{"formula": "scandium trialuminide", "sg": "Pm3̄m", "case": "F atoms dispersed at random in the lattice interstices, 12.0 per 100 lattice sites", "xc": "DFT-PBEsol", "remark": "the interstitials may not be on their most stable site; not fully relaxed", "typical F–F nearest-neighbor distance [Å]": 2.42, "typical distance d(F–Sc) to the closest Sc atom [Å]": 2.25, "typical distance d(F–Al) to the closest Al atom [Å]": 1.89, "typical Sc–Sc nearest-neighbor distance [Å]": 4.05, "typical distance d(Sc–Al) to the closest Al atom [Å]": 2.80, "typical Al–Al nearest-neighbor distance [Å]": 2.76}